HSE run on scheelite-type KTcO4 (space group I41/a), (101) surface, ending in K over O, from the bulk band edges finished: valence band maximum below the vacuum level = 7.71 eV
r²SCAN run on Bi3Al5O12 (space group Ia-3d), self-trapped electron polaron finished: EST = 0.66 eV, depth of the level below the bottom of the conduction band = 1.89 eV, lattice deformation energy = 1.23 eV, hopping energy barrier E_hop = 0.14 eV
r²SCAN with HSE06 band edges run on ZnGa2Se4 (space group P-42m), Zn on Ga's site (remark: further charges may be stable) finished: number of unpaired electrons in the 0 charge state = 1, number of unpaired electrons in the -1 charge state = 0.00
r²SCAN run on Gd6IrO12 (space group R-3), Gd_Ir–Ir_Gd double antisite, charge: 0 finished: defect formation energy E_form of a closely spaced antisite pair = 2.38 eV
r²SCAN with HSE06 band edges run on Ba(AsF6)F (space group P-1), K on Ba's site finished: transition level ε(+1/0) measured from the VBM = 0.54 eV, transition level ε(+1/0) measured down from the CBM = 5.85 eV, transition level ε(0/−1) measured from the VBM = 1.55 eV, transition level ε(0/−1) measured down from the CBM = 4.83 eV
r²SCAN with HSE06 band edges run on sillimanite (Al2SiO5) (space group Pnma), Sm on Al's site, site 4c at 0.15 0.25 0.36, in the growth that favours it most finished: defect formation energy E^f for a mid-gap Fermi level = 3.02 eV
r²SCAN+rVV10 with HSE06 band edges run on WO2Cl2 (space group Pmc2_1), Cl-on-O antisite (Cl_{O}), on the 2a site, fractional coordinates 0, 0.49, 0.48 (remark: further charges may be stable) finished: no-phonon line energy for hole trapping by the defect in charge state 0 = 2.31 eV, reorganization energy for hole capture by the q = 0 defect = 0.46 eV, ⟨ħω⟩ (h⁺ capture, initial q = 0) = 61 meV, classical nonradiative hole-trapping barrier (defect charge 0 before capture) = 1.87 eV, vertical emission energy for radiative hole capture by the 0 state = 1.85 eV, PL band width W(300 K) for hole capture by the 0 state = 0.43 eV
r²SCAN run on Cu2GaAlSe4 (space group I-42m), (102) surface, ending in Cu2GaAlSe4 over Cu2GaAlSe4 finished: shift of the outer Ga atoms toward the vacuum, relative to the slab midplane = -0.59 Å, shift of the outer Al atoms toward the vacuum, relative to the slab midplane = -0.69 Å, shift of the outer Cu atoms toward the vacuum, relative to the slab midplane = -0.55 Å